DFT results

| Formula | Symmetry | System | Theory | Remark | Result |
|---|---|---|---|---|---|
| orthorhombic CaAg₂La | Immm, No. 71 | - | PBEsol | - | density of states within about 0.4 eV of the Fermi level 0.715 states/eV per atom; highest zone-centre vibration of the computed cell 169.1 cm⁻¹ |
| Ca3W2N6 | I4/mmm | - | optB88-vdW | - | density of states within about 0.4 eV of the Fermi level 0.091 states/eV per atom |
| trigonal Sn₄Ge₇Si | P3m1, No. 156 | - | BLYP | - | density of states within about 0.4 eV of the Fermi level 0.181 states/eV per atom |
| orthorhombic TaVAl | Imma, No. 74 | - | HSE06 | - | density of states within about 0.4 eV of the Fermi level 0.548 states/eV per atom |
| rhombohedral Ir₃S₈ | R3̄, No. 148 | - | mBEEF | - | density of states within about 0.4 eV of the Fermi level 0.208 states/eV per atom |
| orthorhombic Sc₃Hf₂AlRh₆ | Immm, No. 71 | - | PBEsol | - | density of states within about 0.4 eV of the Fermi level 0.585 states/eV per atom; highest zone-centre vibration of the computed cell 289.0 cm⁻¹ |
| orthorhombic CdIr₃ | Imm2, No. 44 | - | mBEEF | - | density of states within about 0.4 eV of the Fermi level 0.684 states/eV per atom |
| tetragonal Pr₂Ti₂O₅S₂ | I4/mmm, No. 139 | - | PBEsol | - | density of states within about 0.4 eV of the Fermi level 1.173 states/eV per atom; spin polarisation near the Fermi level 90.35 %; largest spin moment on one atom 1.814 μB |
| AuIn2 | Fm-3m | - | OFR2 | - | density of states within about 0.4 eV of the Fermi level 0.337 states/eV per atom |
| hexagonal VB₂ | - | - | HSE06 | - | density of states within about 0.4 eV of the Fermi level 0.293 states/eV per atom |
| monoclinic CsBiN | C2/m, No. 12 | - | r2SCAN | - | density of states within about 0.4 eV of the Fermi level 0.614 states/eV per atom |
| orthorhombic SrNiIn₃ | Fmm2, No. 42 | - | HSE06 | doubtful | density of states within about 0.4 eV of the Fermi level 0.411 states/eV per atom |
| cubic Rh₃Au | Pm3̄m, No. 221 | - | r2SCAN | - | density of states within about 0.4 eV of the Fermi level 1.313 states/eV per atom; spin polarisation near the Fermi level -27.59 %; largest spin moment on one atom 0.727 μB; energy of mixing from Au and Rh in the Fm-3m structure 176.9 meV/atom |
| orthorhombic MgScWO₄ | Imma, No. 74 | - | r2SCAN | - | density of states within about 0.4 eV of the Fermi level 0.302 states/eV per atom; highest zone-centre vibration of the computed cell 685.6 cm⁻¹ |
| tetragonal Sc₃WZn₂ | P4/mmm, No. 123 | - | optB88-vdW | - | density of states within about 0.4 eV of the Fermi level 1.118 states/eV per atom |
| trigonal NbMo₃S₂Se₆ | P3m1, No. 156 | - | LDA | - | density of states within about 0.4 eV of the Fermi level 0.221 states/eV per atom |
| orthorhombic LaFeRhSi₂ | F222, No. 22 | - | GAM | - | density of states within about 0.4 eV of the Fermi level 0.675 states/eV per atom |
| trigonal TiTa₂V₃N₆ | P3m1, No. 156 | same cell size and shape as TiTa₂Nb₃N₆ | PBEsol | - | density of states within about 0.4 eV of the Fermi level 0.377 states/eV per atom; spin polarisation near the Fermi level -7.30 %; largest spin moment on one atom 0.355 μB |
| Co2AgAl | Fmmm | - | LDA | - | density of states within about 0.4 eV of the Fermi level 1.386 states/eV per atom; spin polarisation near the Fermi level -69.55 %; largest spin moment on one atom 1.081 μB |
| tetragonal Ca₆MgCd₃InGa | I4mm, No. 107 | - | PBEsol+D3(BJ) | - | density of states within about 0.4 eV of the Fermi level 0.625 states/eV per atom |
| TaNb3PN3 | Cm | - | PBEsol | - | density of states within about 0.4 eV of the Fermi level 0.133 states/eV per atom; highest zone-centre vibration of the computed cell 547.3 cm⁻¹; energy of mixing from TaNb3P4 and TaNb3N4 in the Cm structure 186.4 meV/atom |
| orthorhombic MgTa₂O₅ | Cmcm, No. 63 | - | PBEsol+U | - | density of states within about 0.4 eV of the Fermi level 0.143 states/eV per atom |
| rhombohedral Hf₂NiGa₃ | R3̄m, No. 166 | - | PBEsol | - | density of states within about 0.4 eV of the Fermi level 0.733 states/eV per atom |
| rhombohedral Ca₂PtGaO₆ | R3̄, No. 148 | - | r2SCAN | - | density of states within about 0.4 eV of the Fermi level 0.466 states/eV per atom; highest zone-centre vibration of the computed cell 742.5 cm⁻¹ |